First-principles data

PBEsol run on Au2Sb2Sr (P21/m) finished: ρ(300 K) with SOC for 8 nm × 8 nm wire = 62.2 μΩ·cm
PBEsol run on Ag3Pt (Pm-3m) finished: ρ(300 K) with SOC for 8 nm × 8 nm wire = 15.4 μΩ·cm